Relaxed structures from a DFT study of B on As's site in Ga3AlAs4 (P-43m)

They can include metastable forms and reference structures, such as a clean host or a free molecule. Learned potentials proposed many of the starting structures, and made any amorphous part.

A periodic cell (Al6As23BGa18, charge +1, net moment 1 μB), relaxed in HSE06 with forces of up to 0.10 eV/Å left:
48
Lattice="-5.6712 -5.6712 5.6712 -5.6712 5.6712 5.6712 -5.6712 0 -11.3425" pbc="T T T"
As -7.058 -1.356 -9.929
Ga -8.504 -0.007 -8.49
As -7.091 1.442 -7.111
Al -5.725 0.02 -5.657
Ga -8.548 2.825 -5.697
Al -11.292 -5.541 -5.615
Ga -8.639 -2.977 -5.627
B -10.231 -3.866 -4.55
As -7.153 -1.464 -4.295
As -9.935 1.408 -4.26
As -4.253 1.403 -4.256
Ga -11.318 -2.961 -2.988
Ga -5.66 -2.801 -2.881
Ga -8.52 -0.027 -2.854
Ga -11.366 2.828 -2.872
Ga -14.177 0 -2.831
Ga -2.827 -0.007 -2.821
Ga -5.662 2.822 -2.838
As -9.964 -1.465 -1.483
As -7.067 -4.192 -1.399
As -15.609 -1.354 -1.378
As -4.267 -1.404 -1.415
As -12.787 1.443 -1.424
As -7.105 1.415 -1.438
As -9.989 4.258 -1.409
Al -11.338 0.016 -0.065
Ga -8.553 -2.808 0
Al -5.678 0.028 0
Ga -8.499 2.83 0.006
As -12.737 -1.433 1.348
As -7.108 -1.396 1.393
As -9.938 1.408 1.397
As -4.261 1.427 1.441
As -7.081 4.276 1.407
Ga -5.691 -2.808 2.812
Ga -8.512 0.016 2.831
Ga -5.677 2.866 2.852
Ga -13.906 -0.255 3.09
As -9.946 -1.398 4.244
As -7.087 -4.202 4.268
As -4.279 -1.431 4.26
As -7.087 1.433 4.252
Ga -8.541 -2.812 5.67
Al -11.314 0.029 5.691
Al -5.689 -0.001 5.666
Ga -8.486 2.87 5.66
As -7.105 -1.416 7.075
As -9.9 1.455 7.097

A periodic cell (Al6As23BGa18), relaxed in HSE06:
48
Lattice="-5.6712 -5.6712 5.6712 -5.6712 5.6712 5.6712 -5.6712 0 -11.3425" pbc="T T T"
Ga -8.5 -0.015 -8.491
As -9.929 -1.433 -7.062
As -7.071 1.457 -7.138
Al -5.739 0.036 -5.67
Ga -8.551 2.818 -5.731
Al -11.248 -5.539 -5.568
Ga -8.669 -2.971 -5.529
B -10.227 -3.971 -4.547
As -7.141 -1.433 -4.297
As -9.938 1.411 -4.266
As -4.256 1.406 -4.264
As -12.755 -1.42 -4.249
Ga -11.225 -2.954 -3.012
Ga -5.67 -2.783 -2.888
Ga -11.4 2.82 -2.88
Ga -14.175 -0.008 -2.822
Ga -8.518 -0.011 -2.843
Ga -2.828 0.011 -2.824
As -9.97 -1.439 -1.471
As -7.077 -4.185 -1.408
As -4.267 -1.401 -1.421
As -7.101 1.432 -1.435
As -12.81 1.461 -1.398
As -10.006 4.256 -1.42
Al -11.343 0.034 -0.072
Ga -8.56 -2.789 0.001
Al -5.675 0.03 -0.001
Ga -8.505 2.845 0
As -12.746 -1.432 1.336
As -7.096 -1.401 1.402
As -1.407 -1.373 1.384
As -9.942 1.42 1.399
As -4.251 1.424 1.43
As -7.088 4.277 1.403
Ga -11.332 -2.836 2.829
Ga -5.689 -2.816 2.846
Ga -8.511 0.017 2.826
Ga -5.671 2.856 2.837
Ga -13.925 -0.248 3.074
As -9.934 -1.401 4.248
As -7.096 1.433 4.246
As -7.081 -4.247 4.268
Ga -8.506 -2.821 5.669
Al -11.322 0.026 5.682
Al -5.693 -0.007 5.66
Ga -8.505 2.857 5.668
As -9.916 1.443 7.103
As -9.966 -1.371 9.943

A periodic cell (Al6As23BGa18, charge -1, net moment 1 μB), relaxed in HSE06 with forces of up to 0.22 eV/Å left:
48
Lattice="-5.6712 -5.6712 5.6712 -5.6712 5.6712 5.6712 -5.6712 0 -11.3425" pbc="T T T"
As -7.034 -1.359 -9.914
Ga -8.487 -0.015 -8.453
As -9.906 -1.448 -7.052
As -7.055 1.444 -7.105
Al -11.341 -0.014 -5.67
Al -5.699 -0.03 -5.678
Ga -8.482 2.843 -5.677
Al -11.17 -5.483 -5.479
Ga -8.718 -3.052 -5.525
As -7.15 -1.471 -4.294
As -9.926 1.423 -4.253
As -4.264 1.414 -4.258
B -9.875 -4.211 -4.204
As -12.725 -1.445 -4.234
Ga -11.205 -3.059 -3.054
Ga -5.71 -2.829 -2.839
Ga -14.142 -0.019 -2.823
Ga -8.514 -0.033 -2.845
Ga -2.822 0.018 -2.805
Ga -11.347 2.843 -2.802
As -9.967 -1.473 -1.478
As -4.266 -1.411 -1.409
As -12.794 1.444 -1.395
As -7.098 1.416 -1.417
As -9.903 4.291 -1.441
As -15.598 -1.348 -1.349
Ga -8.516 -2.839 -0.041
Al -11.376 -0.035 -0.041
Al -5.67 0.025 0.019
Ga -8.519 2.856 -0.008
As -12.794 -1.385 1.439
As -7.098 -1.419 1.407
As -9.956 1.413 1.389
As -7.082 4.279 1.422
As -4.239 1.432 1.451
Ga -14.392 0.14 2.626
Ga -11.363 -2.822 2.823
Ga -8.517 0.02 2.821
Ga -5.669 -2.818 2.853
Ga -5.664 2.879 2.872
As -12.814 1.381 4.2
As -7.038 -4.254 4.31
As -9.931 -1.409 4.25
As -7.085 1.43 4.262
Ga -8.492 -2.814 5.676
Al -11.352 0.029 5.651
Ga -8.479 2.874 5.688
As -9.914 1.426 7.097

A periodic cell (Al6As23BGa18, charge -2), relaxed in HSE06:
48
Lattice="-5.6712 -5.6712 5.6712 -5.6712 5.6712 5.6712 -5.6712 0 -11.3425" pbc="T T T"
As -7.037 -1.375 -9.947
Ga -8.477 -0.031 -8.467
As -7.037 1.442 -7.128
As -9.894 -1.455 -7.041
Al -5.705 -0.029 -5.681
Ga -8.474 2.839 -5.697
Al -11.141 -5.487 -5.48
Ga -8.729 -3.063 -5.459
B -9.933 -4.274 -4.268
As -7.137 -1.46 -4.287
As -9.923 1.424 -4.258
As -4.265 1.414 -4.261
As -12.705 -1.456 -4.231
Ga -11.119 -3.062 -3.062
Ga -5.707 -2.828 -2.839
Ga -14.137 -0.029 -2.823
Ga -8.508 -0.026 -2.838
Ga -2.819 0.023 -2.819
Ga -11.362 2.839 -2.811
As -9.956 -1.46 -1.466
As -9.91 4.303 -1.46
As -15.609 -1.377 -1.377
As -4.253 -1.415 -1.418
As -12.797 1.442 -1.379
As -7.087 1.422 -1.418
Ga -8.509 -2.833 -0.036
Al -11.36 -0.03 -0.041
Al -5.661 0.016 0.01
Ga -8.527 2.865 -0.03
As -12.801 -1.37 1.432
As -7.084 -1.421 1.412
As -9.941 1.42 1.392
As -4.232 1.42 1.436
As -7.085 4.262 1.412
Ga -14.404 0.203 2.61
Ga -11.365 -2.809 2.811
Ga -8.511 0.012 2.821
Ga -5.661 -2.829 2.863
Ga -5.648 2.863 2.854
As -12.806 1.387 4.204
As -7.038 -4.281 4.295
As -9.926 -1.413 4.255
As -7.084 1.424 4.252
Al -11.358 0.029 5.649
Ga -8.469 -2.826 5.669
Al -5.668 -0.018 5.668
Ga -8.483 2.86 5.691
As -9.911 1.412 7.09

A periodic cell (Al6As23BGa18), relaxed in HSE06:
48
Lattice="-5.6712 -5.6712 5.6712 -5.6712 5.6712 5.6712 -5.6712 0 -11.3425" pbc="T T T"
As -7.111 -1.427 -9.855
Ga -8.535 0.015 -8.438
As -7.065 1.443 -7.111
As -9.916 -1.456 -7.042
Al -5.704 -0.025 -5.694
Ga -8.475 2.818 -5.635
Ga -8.656 -2.995 -5.526
As -7.125 -1.449 -4.273
As -9.934 1.398 -4.257
As -4.293 1.428 -4.281
As -12.728 -1.455 -4.234
B -9.652 -4.002 -3.986
Ga -11.201 -3.002 -2.988
Ga -14.122 0.016 -2.851
Ga -2.881 0.01 -2.858
Ga -5.692 -2.835 -2.842
Ga -8.507 -0.022 -2.837
Ga -11.315 2.815 -2.796
Ga -5.703 2.852 -2.848
As -9.944 -1.449 -1.451
As -7.118 -4.261 -1.44
As -15.541 -1.414 -1.413
As -4.273 -1.413 -1.417
As -12.788 1.439 -1.387
As -7.102 1.421 -1.421
As -9.91 4.297 -1.449
Ga -8.512 -2.831 -0.02
Al -11.369 -0.029 -0.027
Al -5.695 0.009 0
Ga -8.534 2.848 -0.021
As -12.796 -1.376 1.44
As -7.102 -1.417 1.417
As -9.951 1.413 1.392
As -4.268 1.41 1.431
As -7.11 4.265 1.416
Ga -14.321 0.148 2.699
Ga -5.645 -2.807 2.825
Ga -8.525 0.015 2.826
Ga -5.695 2.842 2.834
As -7.12 -4.197 4.237
As -9.94 -1.413 4.248
As -7.098 1.421 4.262
Al -5.914 5.458 5.455
Ga -8.535 -2.803 5.708
Al -11.369 -0.003 5.652
Al -5.688 -0.02 5.669
Ga -8.529 2.833 5.674
As -9.942 1.398 7.086

A periodic cell (Al6As23BGa18, charge +2), relaxed in HSE06 with forces of up to 0.17 eV/Å left:
48
Lattice="-5.6712 -5.6712 5.6712 -5.6712 5.6712 5.6712 -5.6712 0 -11.3425" pbc="T T T"
As -7.048 -1.35 -9.933
Ga -8.477 -0.019 -8.479
As -7.106 1.46 -7.101
Ga -8.626 -2.977 -5.654
Al -5.703 0.023 -5.658
Ga -8.562 2.837 -5.681
Al -11.297 -5.539 -5.636
B -10.269 -3.795 -4.587
As -7.152 -1.464 -4.304
As -9.93 1.398 -4.256
As -4.253 1.413 -4.252
Ga -11.334 -2.952 -2.987
Ga -5.652 -2.809 -2.88
Ga -8.521 -0.041 -2.861
Ga -11.349 2.83 -2.878
Ga -14.177 0.002 -2.818
Ga -2.827 -0.025 -2.828
Ga -5.663 2.818 -2.838
As -9.967 -1.457 -1.476
As -7.054 -4.192 -1.389
As -4.269 -1.403 -1.412
As -15.614 -1.347 -1.381
As -7.1 1.405 -1.435
As -12.779 1.45 -1.438
As -9.984 4.254 -1.408
Ga -8.549 -2.822 0.001
Al -11.337 0.025 -0.046
Al -5.681 0.009 0.003
Ga -8.495 2.821 0.01
As -12.739 -1.431 1.353
As -7.12 -1.397 1.389
As -9.933 1.416 1.399
As -4.265 1.409 1.442
As -7.071 4.274 1.412
Ga -5.694 -2.817 2.792
Ga -8.515 0.017 2.836
Ga -5.681 2.85 2.849
Ga -13.876 -0.276 3.122
As -9.946 -1.402 4.245
As -7.085 -4.181 4.27
As -4.306 -1.428 4.25
As -7.085 1.438 4.262
Ga -8.553 -2.82 5.675
Al -11.307 0.023 5.692
Al -5.698 0.004 5.667
Ga -8.492 2.865 5.659
As -7.121 -1.407 7.068
As -9.9 1.447 7.095

A periodic cell (Al6As23BGa18, net moment 2 μB), relaxed in HSE06:
48
Lattice="-5.6712 -5.6712 5.6712 -5.6712 5.6712 5.6712 -5.6712 0 -11.3425" pbc="T T T"
As -7.061 -1.354 -9.922
Ga -8.506 -0.023 -8.452
As -7.096 1.441 -7.088
As -9.928 -1.487 -7.025
Al -5.715 -0.01 -5.684
Ga -8.522 2.863 -5.682
Al -11.231 -5.5 -5.527
Ga -8.613 -3.076 -5.536
As -7.143 -1.468 -4.29
As -9.937 1.421 -4.263
As -4.28 1.423 -4.261
B -9.933 -4.173 -4.227
As -12.741 -1.458 -4.236
Ga -11.262 -3.061 -3.002
Ga -5.68 -2.809 -2.851
Ga -8.524 -0.024 -2.855
Ga -14.166 -0.016 -2.842
Ga -2.839 0.018 -2.823
Ga -11.352 2.861 -2.845
As -7.129 -4.241 -1.472
As -9.959 -1.48 -1.489
As -9.94 4.337 -1.485
As -4.264 -1.399 -1.417
As -15.617 -1.337 -1.365
As -12.771 1.432 -1.428
As -7.107 1.423 -1.437
Al -11.351 -0.025 -0.067
Ga -8.528 -2.827 -0.027
Al -5.677 0.034 0.008
Ga -8.512 2.883 -0.043
As -12.791 -1.366 1.39
As -7.1 -1.408 1.401
As -9.953 1.435 1.362
As -7.092 4.289 1.405
As -4.252 1.427 1.454
Ga -14.287 0.166 2.648
Ga -11.377 -2.804 2.82
Ga -5.682 -2.826 2.835
Ga -8.525 0.033 2.805
Ga -5.682 2.88 2.856
As -9.937 -1.404 4.238
As -7.063 -4.244 4.292
As -7.089 1.423 4.255
Al -11.353 0.025 5.638
Ga -8.515 -2.814 5.67
Al -5.684 -0.021 5.682
Ga -8.487 2.874 5.668
As -9.92 1.435 7.075

A periodic cell (Al6As23BGa18, charge +1, net moment 1 μB), relaxed in DD-RSH-CAM:
48
Lattice="-5.6712 -5.6712 5.6712 -5.6712 5.6712 5.6712 -5.6712 0 -11.3425" pbc="T T T"
As -7.056 -1.352 -9.932
Ga -8.505 -0.01 -8.486
As -7.091 1.439 -7.104
Al -5.726 0.021 -5.655
Ga -8.552 2.825 -5.696
Al -11.288 -5.543 -5.612
Ga -8.633 -2.987 -5.622
B -10.227 -3.882 -4.545
As -7.151 -1.462 -4.3
As -9.936 1.403 -4.262
As -4.255 1.401 -4.258
Ga -11.314 -2.97 -2.983
Ga -5.66 -2.799 -2.883
Ga -8.519 -0.028 -2.853
Ga -11.365 2.829 -2.874
Ga -14.174 -0.002 -2.832
Ga -2.826 -0.009 -2.821
Ga -5.666 2.826 -2.842
As -9.969 -1.463 -1.482
As -7.066 -4.19 -1.399
As -4.271 -1.401 -1.411
As -15.613 -1.35 -1.377
As -12.78 1.44 -1.425
As -7.103 1.415 -1.435
As -9.995 4.268 -1.412
Al -11.336 0.017 -0.066
Ga -8.555 -2.807 0
Al -5.678 0.03 0
Ga -8.503 2.834 0.002
As -12.741 -1.424 1.341
As -7.105 -1.394 1.39
As -9.941 1.407 1.394
As -4.261 1.423 1.439
As -7.077 4.279 1.403
Ga -5.69 -2.807 2.814
Ga -8.513 0.016 2.831
Ga -5.676 2.866 2.851
Ga -13.92 -0.238 3.076
As -9.951 -1.395 4.247
As -7.082 -4.206 4.272
As -4.278 -1.434 4.27
As -7.084 1.43 4.255
Ga -8.54 -2.812 5.67
Al -11.316 0.032 5.689
Al -5.688 -0.003 5.667
Ga -8.486 2.87 5.661
As -7.097 -1.418 7.076
As -9.902 1.452 7.096

A periodic cell (Al6As23BGa18), relaxed in DD-RSH-CAM:
48
Lattice="-5.6712 -5.6712 5.6712 -5.6712 5.6712 5.6712 -5.6712 0 -11.3425" pbc="T T T"
Ga -8.497 -0.016 -8.486
As -7.073 1.459 -7.128
As -9.917 -1.441 -7.046
Al -5.74 0.037 -5.67
Ga -8.558 2.821 -5.729
Al -11.235 -5.553 -5.552
Ga -8.661 -2.995 -5.506
B -10.205 -4.015 -4.518
As -7.136 -1.43 -4.3
As -9.94 1.403 -4.268
As -4.257 1.407 -4.267
As -12.745 -1.425 -4.241
Ga -11.212 -2.972 -3.004
Ga -5.668 -2.782 -2.885
Ga -11.397 2.822 -2.882
Ga -14.173 -0.007 -2.823
Ga -8.514 -0.011 -2.841
Ga -2.828 0.009 -2.821
As -9.975 -1.432 -1.47
As -7.086 -4.183 -1.416
As -4.271 -1.397 -1.413
As -7.098 1.436 -1.429
As -12.805 1.466 -1.4
As -10.01 4.271 -1.427
Al -11.349 0.033 -0.075
Ga -8.56 -2.785 -0.003
Al -5.676 0.034 0.003
Ga -8.507 2.855 -0.006
As -12.755 -1.42 1.33
As -7.091 -1.401 1.401
As -1.412 -1.376 1.383
As -9.947 1.419 1.392
As -4.245 1.425 1.425
As -7.081 4.286 1.397
Ga -11.339 -2.829 2.825
Ga -8.513 0.016 2.822
Ga -5.672 2.853 2.833
Ga -5.687 -2.813 2.855
Ga -13.98 -0.193 3.015
As -7.093 1.425 4.246
As -7.067 -4.261 4.277
As -9.938 -1.4 4.251
Ga -8.496 -2.819 5.664
Al -11.329 0.033 5.671
Al -5.692 -0.014 5.66
Ga -8.506 2.852 5.665
As -9.925 1.443 7.103
As -9.97 -1.369 9.938

A periodic cell (Al6As23BGa18, charge -1, net moment 1 μB), relaxed in DD-RSH-CAM with forces of up to 0.18 eV/Å left:
48
Lattice="-5.6712 -5.6712 5.6712 -5.6712 5.6712 5.6712 -5.6712 0 -11.3425" pbc="T T T"
As -7.03 -1.356 -9.919
Ga -8.484 -0.014 -8.453
As -7.051 1.446 -7.102
As -9.905 -1.444 -7.049
Al -11.341 -0.014 -5.67
Al -5.698 -0.03 -5.68
Ga -8.482 2.845 -5.676
Al -11.168 -5.482 -5.477
Ga -8.718 -3.052 -5.525
As -7.148 -1.468 -4.301
As -9.929 1.421 -4.255
As -4.266 1.411 -4.262
B -9.879 -4.216 -4.209
As -12.723 -1.441 -4.234
Ga -11.206 -3.059 -3.055
Ga -5.712 -2.829 -2.839
Ga -14.143 -0.018 -2.821
Ga -8.515 -0.035 -2.845
Ga -2.822 0.019 -2.804
Ga -11.346 2.845 -2.802
As -9.974 -1.47 -1.476
As -4.269 -1.41 -1.407
As -12.792 1.445 -1.392
As -7.096 1.412 -1.415
As -9.902 4.294 -1.437
As -15.603 -1.344 -1.345
Ga -8.517 -2.839 -0.043
Al -11.378 -0.035 -0.041
Al -5.669 0.025 0.02
Ga -8.518 2.854 -0.007
As -12.79 -1.382 1.44
As -7.096 -1.417 1.404
As -9.961 1.411 1.386
As -4.239 1.429 1.449
As -7.079 4.28 1.42
Ga -14.393 0.139 2.625
Ga -11.362 -2.823 2.824
Ga -8.518 0.02 2.821
Ga -5.669 -2.817 2.854
Ga -5.662 2.878 2.872
As -12.813 1.375 4.201
As -7.034 -4.259 4.315
As -9.933 -1.406 4.253
As -7.082 1.427 4.265
Ga -8.491 -2.814 5.676
Al -11.352 0.028 5.651
Ga -8.479 2.874 5.689
As -9.917 1.423 7.094

A periodic cell (Al6As23BGa18, charge -2), relaxed in DD-RSH-CAM:
48
Lattice="-5.6712 -5.6712 5.6712 -5.6712 5.6712 5.6712 -5.6712 0 -11.3425" pbc="T T T"
Ga -8.47 -0.033 -8.465
As -7.025 1.448 -7.129
As -9.891 -1.453 -7.033
Al -11.334 -0.016 -5.672
Al -5.705 -0.026 -5.684
Ga -8.474 2.838 -5.699
Al -11.144 -5.485 -5.481
Ga -8.73 -3.063 -5.456
B -9.938 -4.281 -4.275
As -7.135 -1.457 -4.299
As -9.925 1.424 -4.258
As -4.269 1.411 -4.268
As -12.701 4.301 -4.287
As -12.693 -1.455 -4.231
Ga -11.114 -3.061 -3.066
Ga -5.712 -2.828 -2.837
Ga -14.134 -0.033 -2.822
Ga -8.511 -0.032 -2.839
Ga -2.821 0.022 -2.821
Ga -11.364 2.84 -2.81
As -9.971 -1.456 -1.461
As -9.909 4.31 -1.458
As -15.618 -1.367 -1.366
As -4.26 -1.41 -1.412
As -12.8 1.445 -1.37
As -7.085 1.416 -1.418
Ga -8.509 -2.833 -0.041
Al -11.368 -0.028 -0.039
Al -5.662 0.019 0.012
Ga -8.527 2.862 -0.029
As -12.806 -1.362 1.434
As -7.08 -1.418 1.408
As -9.952 1.418 1.387
As -4.229 1.412 1.435
As -7.078 4.266 1.408
Ga -14.408 0.204 2.61
Ga -11.366 -2.809 2.808
Ga -8.513 0.013 2.818
Ga -5.66 -2.829 2.865
Ga -5.645 2.862 2.853
As -12.806 1.373 4.205
As -7.034 -4.291 4.301
As -9.929 -1.41 4.259
As -7.075 1.418 4.255
Al -11.355 0.03 5.65
Ga -8.466 -2.827 5.67
Ga -8.483 2.857 5.689
As -9.912 1.407 7.092

A periodic cell (Al6As23BGa18), relaxed in DD-RSH-CAM with forces of up to 0.28 eV/Å left:
48
Lattice="-5.6712 -5.6712 5.6712 -5.6712 5.6712 5.6712 -5.6712 0 -11.3425" pbc="T T T"
As -7.045 -1.365 -9.896
Ga -8.496 -0.013 -8.448
As -9.93 -1.441 -7.063
As -7.063 1.44 -7.103
Al -5.696 -0.032 -5.685
Ga -8.489 2.827 -5.672
Ga -8.719 -3.032 -5.558
Al -11.18 -5.53 -5.478
As -7.154 -1.464 -4.299
As -9.944 1.415 -4.262
As -4.276 1.406 -4.255
B -9.836 -4.151 -4.161
As -12.741 -1.434 -4.247
Ga -11.251 -3.048 -3.057
Ga -5.71 -2.832 -2.852
Ga -8.526 -0.03 -2.858
Ga -14.155 -0.015 -2.834
Ga -2.82 0.014 -2.797
Ga -11.354 2.826 -2.801
Ga -5.7 2.835 -2.843
As -9.973 -1.465 -1.479
As -4.274 -1.416 -1.413
As -12.81 1.437 -1.403
As -7.101 1.399 -1.413
As -9.921 4.273 -1.436
As -15.585 -1.351 -1.347
Ga -8.537 -2.851 -0.041
Al -11.396 -0.036 -0.044
Al -5.675 0.009 0.018
Ga -8.521 2.842 -0.009
As -12.792 -1.399 1.43
As -7.112 -1.425 1.397
As -9.97 1.406 1.373
As -4.248 1.421 1.445
As -7.093 4.273 1.424
Ga -14.416 0.07 2.609
Ga -5.674 -2.822 2.836
Ga -8.533 0.015 2.812
Ga -5.673 2.871 2.868
As -9.941 -1.414 4.242
As -12.834 1.386 4.182
As -7.024 -4.238 4.331
As -7.098 1.43 4.254
Al -11.373 0 5.635
Ga -8.511 -2.816 5.678
Al -5.686 -0.01 5.661
Ga -8.488 2.866 5.684
As -9.944 1.413 7.073

A periodic cell (Al6As23BGa18, charge +2), relaxed in DD-RSH-CAM with forces of up to 0.19 eV/Å left:
48
Lattice="-5.6712 -5.6712 5.6712 -5.6712 5.6712 5.6712 -5.6712 0 -11.3425" pbc="T T T"
As -7.052 -1.349 -9.945
Ga -8.483 -0.035 -8.475
As -7.107 1.457 -7.103
Al -5.714 0.025 -5.657
Ga -8.562 2.832 -5.689
Al -11.285 -5.532 -5.619
Ga -8.621 -3.009 -5.609
B -10.238 -3.872 -4.555
As -7.149 -1.452 -4.306
As -9.931 1.395 -4.26
As -4.263 1.421 -4.259
Ga -11.296 -2.982 -2.979
Ga -5.655 -2.8 -2.879
Ga -8.52 -0.04 -2.855
Ga -11.35 2.833 -2.884
Ga -14.169 -0.01 -2.819
Ga -2.835 -0.017 -2.829
Ga -5.674 2.832 -2.841
As -9.971 -1.448 -1.471
As -7.058 -4.187 -1.398
As -4.268 -1.398 -1.407
As -15.624 -1.344 -1.381
As -7.098 1.414 -1.429
As -12.777 1.457 -1.44
As -9.994 4.279 -1.421
Al -11.332 0.031 -0.055
Ga -8.548 -2.818 -0.001
Al -5.68 0.012 0.002
Ga -8.501 2.836 -0.001
As -12.743 -1.411 1.337
As -7.109 -1.394 1.389
As -9.937 1.426 1.396
As -4.265 1.408 1.441
As -7.076 4.283 1.407
Ga -5.693 -2.821 2.809
Ga -8.512 0.016 2.832
Ga -5.681 2.851 2.844
Ga -13.921 -0.224 3.068
As -9.95 -1.394 4.249
As -7.087 -4.201 4.267
As -4.291 -1.44 4.274
As -7.08 1.438 4.265
Ga -8.543 -2.826 5.67
Al -11.317 0.026 5.687
Al -5.697 -0.006 5.669
Ga -8.495 2.857 5.663
As -7.102 -1.422 7.078
As -9.907 1.442 7.095

A periodic cell (Al6As23BGa18, net moment 2 μB), relaxed in DD-RSH-CAM with forces of up to 0.11 eV/Å left:
48
Lattice="-5.6712 -5.6712 5.6712 -5.6712 5.6712 5.6712 -5.6712 0 -11.3425" pbc="T T T"
As -7.054 -1.345 -9.929
Ga -8.506 -0.027 -8.451
As -7.097 1.441 -7.081
As -9.925 -1.487 -7.023
Al -5.717 -0.014 -5.681
Ga -8.524 2.866 -5.68
Al -11.227 -5.49 -5.53
Ga -8.618 -3.085 -5.541
As -7.146 -1.471 -4.297
As -9.939 1.422 -4.265
As -4.286 1.422 -4.263
B -9.941 -4.185 -4.238
As -12.733 -1.461 -4.235
Ga -11.259 -3.071 -2.997
Ga -5.681 -2.811 -2.851
Ga -8.524 -0.027 -2.856
Ga -14.162 -0.019 -2.843
Ga -2.839 0.019 -2.824
Ga -11.349 2.865 -2.845
As -7.125 -4.244 -1.465
As -9.964 -1.481 -1.489
As -9.935 4.344 -1.484
As -4.266 -1.398 -1.415
As -15.622 -1.331 -1.363
As -12.766 1.432 -1.43
As -7.105 1.419 -1.435
Al -11.352 -0.027 -0.068
Ga -8.529 -2.828 -0.025
Al -5.675 0.033 0.008
Ga -8.514 2.884 -0.045
As -12.795 -1.356 1.395
As -7.099 -1.404 1.4
As -9.955 1.433 1.357
As -7.09 4.288 1.405
As -4.252 1.425 1.453
Ga -14.294 0.18 2.652
Ga -11.381 -2.802 2.819
Ga -5.68 -2.826 2.834
Ga -8.526 0.034 2.806
Ga -5.68 2.879 2.858
As -9.939 -1.401 4.24
As -7.064 -4.244 4.29
As -7.086 1.42 4.259
Al -11.353 0.025 5.641
Ga -8.515 -2.816 5.669
Al -5.681 -0.023 5.681
Ga -8.484 2.876 5.67
As -9.919 1.432 7.073
